bare monoclinic ZrO2(-111), Si atom (in Cl3Si; bonded to 3 Cl, and to O of the surface) of reacted SiCl4 (split into Cl3Si (on O and Zr) and Cl (on Zr)), coverage 0.75 per nm² by r2SCAN ΔSCF on r2SCAN+rVV10 geometries (remark: its lab check passed, but had no case like this; other products may be lower) => Si 2p3/2 binding energy (referenced to the vacuum level of the adsorbate-free surface, calibrated to one measured line) 108.79 eV
slab model of the orthorhombic Pca21 HfO2 (010) surface (free-standing, 7 cation layers), polar axis c, bare by r2SCAN+rVV10 (remark: not checked against measurements) => distance between cation planes 1 and 2, counting from the side with the higher vacuum potential 2.250 Å, distance between cation planes 2 and 3, counting from the side with the higher vacuum potential 2.692 Å, distance between cation planes 3 and 4, counting from the side with the higher vacuum potential 2.315 Å, distance between cation planes 4 and 5, counting from the side with the higher vacuum potential 2.688 Å, distance between cation planes 5 and 6, counting from the side with the higher vacuum potential 2.277 Å, distance between cation planes 6 and 7, counting from the side with the higher vacuum potential 2.823 Å
the gas-phase dissociative electron attachment e⁻ + MgH → Mg + H⁻ by r2SCAN-D4//ωB97X-D3(BJ) (remark: not checked against measurements) => 0 K thermochemical threshold energy 0.85 eV
HfSi in #62, Hf self-interstitial (Hf_i) by DFT-r2SCAN (remark: this method missed its lab check on diffusion in compounds; its lowest form is Hf on Si's site plus Si interstitial; a lower path may exist) => activation energy for migration along [100] 1.84 eV, activation energy for diffusion along a (formation + migration), stoichiometric crystal at 300 °C 9.88 eV, E_m (∥ a) from the lowest metastable minimum on the path 0.44 eV, activation energy for migration along [010] 1.76 eV, activation energy Q for diffusion ∥ b, defect formation energy plus migration barrier, stoichiometric compound at 300 °C 9.79 eV, activation energy for b-axis migration, measured from the lowest-lying metastable configuration on the path 0.36 eV
the Σ9 (771)/(-5-57)[1-10] asymmetric tilt grain boundary in fcc Ag by DFT-r2SCAN (remark: not checked against measurements) => W_sep (perfect crystal, cleaved on the boundary planes) 2.06 J/m^2
O-site F dopant in amorphous InGaZnO (In/Ga/Zn = 2/1/3), at an O site originally bonded to Ga at 1.87 Å, Zn at 1.97 Å, Zn at 2.02 Å, Zn at 2.20 Å, Fermi level at the conduction band minimum, against ½F2 and ½O2 by DFT-HSE06 (remark: a learned potential made the glass; not checked against measurements; one site in one model) => charged-state formation energy (q = +1) -1.30 eV
layer of adsorbed CHC on N-terminated ε-TaN(10-11), 1.12 nm² cell by r2SCAN+rVV10//rev-vdW-DF2 (remark: not checked against measurements; at best metastable in rev-vdW-DF2) => average formation energy per adsorbate with respect to CH4 and H2 gases, 8.9 adsorbates/nm² 3.69 eV, average formation energy per adsorbate with respect to CH4 and H2 gases, 10.7 adsorbates/nm² 3.90 eV
O vacancy near the amorphous ZrO2/amorphous SiO2 interface, 0.3 Å into the amorphous ZrO2 from interface 1, total charge 0, reaction: the O vacancy + H2 → 2 H on its cations by RPBE (remark: one path at one site in one model; the H2 is bound to the site; may include a change elsewhere in the stack; the reactants have a lower arrangement; not checked against measurements) => energy of the reaction-path starting point relative to the neutral site and H2 at infinite separation 0.92 eV
rhombohedral Bi2Te3 in R-3m, Cl on Te's site, on the 3a site with 6 Bi neighbours at a mean 3.27 Å, in the growth that favours it most, with chemical potentials relative to the elements of -1.7 eV for Cl and -0.45 eV for Te by r2SCAN+rVV10 with HSE06 band edges + a hydrogenic model with r2SCAN's band mass (remark: not checked against measurements) => formation energy at the VBM for charge state 0 0.51 eV
(10-10) surface of fluorinated wurtzite-type ZnO, 11.9 F atoms/nm², reaction Zn* + 2 F* + 2 SiH4(g) → Zn vacancy + ZnH2(g) + 2 SiH3F(g) at a top Zn atom (originally bonded to 4 F and 1 O), 1.34 nm² cell by ωB97M-V//r2SCAN+rVV10 (remark: r2SCAN+rVV10 missed its lab check on which materials etch; the surface is metastable, as it has a lower form) => total reaction energy per atom removed 1.33 eV
Al(C2H5)2F on the Al/Ni-terminated (110) surface of NiAl by r2SCAN+rVV10//rev-vdW-DF2 (remark: the same calculation in rev-vdW-DF2 missed its lab check on binding energies) => Gibbs adsorption energy within the harmonic approximation at 200 °C and 10 Pa -0.30 eV, Gibbs adsorption energy within the harmonic approximation at 300 °C and 10 Pa -0.02 eV, Gibbs adsorption energy within the harmonic approximation at 400 °C and 10 Pa 0.26 eV
hcp Ru (21-31) twin grain boundary with O solute atoms, interstitial, 1.07 solute atoms per nm² by LAK + Landauer transport (remark: the same calculation in r2SCAN missed its lab check on pure metals' clean boundaries; may not be converged) => solute-induced increase in specific grain boundary resistance 0.058 fΩ m², specific resistance (resistance × area) 0.837 fΩ m², electron reflection coefficient R (mean) 56.0 %, ballistic Landauer conductance per unit area 0.6691 ×10¹⁵ S/m²
bare α-Al2O3 (0001) substrate, C atom (bonded to 2 H, C and Ga, and to Al of the surface) of intact adsorbed GaEt3, coverage 0.73 per nm² by PBEsol ΔSCF on r2SCAN+rVV10 geometries (remark: not checked against measurements; at best metastable, as a reacted form is lower) => core-level C 1s binding-energy shift (relative to C bonded to 2 H, C and Ga in gaseous GaEt3) -0.15 eV
Mo2C in Pbcn by RPBE//rev-vdW-DF2 (remark: not checked against measurements) => ΔH_f(298 K), harmonic approximation -0.148 eV/atom
initially unpassivated iridium (111) surface with chlorine adsorbed to an areal density of 11.8 atoms/nm², 0.76 nm² cell by r2SCAN+rVV10 (remark: a rebuilt layer, which a real surface needn't reach; from a provisional projection) => mean ICOHP per Cl–Ir bond, added Cl with 1 Ir neighbours -3.47 eV, average Cl–Ir ICOBI of added Cl atoms coordinated to 1 Ir 0.54
a-Ta2O5 with a surface OH coverage of 4.7 per nm², reaction O-H* + Ru(tmm)(CO)3 → O-Ru(CO)3(tmm·H)* (Ru(tmm)(CO)3 = tricarbonyl(trimethylenemethane)ruthenium) at a full inhibitor layer of acetic acid (bound by AcOH + OH* → C2H3O2* + H2O; 3.9 per nm²), less one molecule per cell,, 1.27 nm² cell, gas at 10 Pa by transition-state theory on HSE06-D3(BJ)//r2SCAN+rVV10 (remark: not checked against measurements; one patch of a glass that a learned potential made; the slab has a lower form; with estimated vibrations) => Arrhenius activation energy referenced to the adsorbed state at 250 °C 1.01 eV, log10 of the first-order rate constant for reaction of the adsorbed species, in s⁻¹, at 250 °C 2.9, common logarithm of the rate coefficient for the reverse process (per second) at 250 °C 7.8, log10 of the forward turnover frequency in s⁻¹ at 250 °C, neglecting the reverse reaction 0.5